monoclinic RhPt5Ge2 (space group P21/m, monoclinic) by r2SCAN -> bulk modulus K 213 GPa
orthorhombic Li4Ta3Mo4Re3N16 (space group Amm2, orthorhombic) by r2SCAN -> density ρ 9.71 g/cm³, decomposition energy (negative if stable) -30 meV atom⁻¹, E_coh per atom 5.94 eV/atom
monoclinic BaLaMgSbO6 (space group Pc, monoclinic), (11-1) slab by r2SCAN -> surface energy γ 1.33 J m⁻²
monoclinic Al2Se3 (space group Cc, monoclinic), (100) slab by r2SCAN (remark: may be polar) -> surface energy γ 0.48 J m⁻²
trigonal Sc7Al (space group P-3m1, trigonal) by r2SCAN -> density ρ 3.04 g/cm³, decomposition energy (negative if stable) 37 meV atom⁻¹, E_coh per atom 4.08 eV/atom, density of states at the Fermi energy 0.77 per eV per atom
monoclinic La4YON4 (space group Cm, monoclinic), (101) slab by r²SCAN+rVV10 -> surface energy γ 1.03 J m⁻²
cubic K2CaOsO6 (space group Fm-3m, cubic) by r²SCAN+U -> formation energy from the elements -1.81 eV/atom
monoclinic Co15OsAl15B (space group Cm, monoclinic) by r2SCAN -> volume per atom 11.3 Å³/atom
orthorhombic LaTi3TaN5 (space group Pmmn, orthorhombic) by r2SCAN -> volume per atom 11.3 Å³/atom
La2YB3O9 (space group C2/c), (010) surface by r2SCAN -> surface energy γ 0.76 J m⁻²
orthorhombic LuInF6 (space group Pmn21, orthorhombic) by HSE06 -> calculated Eg 6.97 eV
monoclinic La23TcO24(SO)(O2)11 (space group Pm, monoclinic) by r2SCAN (remark: the magnetic order is undecided) -> largest atomic magnetic moment 2.09 μ_B, magnetic polarization J 0.04 T, energy change from FM to the most stable non-FM ordering 0.0 meV per magnetic atom
monoclinic ordered PtSb0.5As1.5 (space group P21, monoclinic), (100) slab by r²SCAN+rVV10 -> surface energy γ 1.32 J m⁻²
antifluorite Rh2As, (110) slab by r2SCAN -> work function Φ 4.73 eV
orthorhombic UZr2C3 (space group Fddd, orthorhombic) by r2SCAN -> density ρ 9.14 g/cm³, decomposition energy (negative if stable) 4 meV atom⁻¹, E_coh per atom 7.38 eV/atom, density of states at the Fermi energy 0.54 per eV per atom
trigonal YTiNb26V26C54 (space group P-3m1, trigonal) by PBEsol -> formation energy from the elements -0.52 eV/atom
TlInCl2 (space group P213), (100) surface by r2SCAN -> surface energy γ 0.13 J m⁻²
cubic CePd3S4 (space group Pm-3n, cubic) by r2SCAN -> density ρ 6.41 g/cm³, decomposition energy (negative if stable) -51 meV atom⁻¹, E_coh per atom 4.62 eV/atom, density of states at the Fermi energy 0.48 per eV per atom
tetragonal GaSnBi (space group I4mm, tetragonal) by r²SCAN+rVV10 -> magnetic moment per atom 0.00 μB/atom
rhombohedral Zr2CrAl3 (space group R-3m, rhombohedral), (11-23) slab by r2SCAN -> work function Φ 4.03 eV
rhombohedral NaTi3N4 (space group R-3m, rhombohedral) by r2SCAN -> bulk modulus K 188 GPa
trigonal In2Al(BO3)3 (space group P-3c1, trigonal), neutral oxygen vacancy defect, O-rich by HSE06 -> E_form 5.61 eV
Sr3SnO4(O2) (space group P21/c) by HSE06 -> calculated minimum direct band gap 4.61 eV, calculated Eg^SOC 4.39 eV
VTc2As (space group Fm-3m) by r²SCAN+rVV10 -> bulk modulus K 264 GPa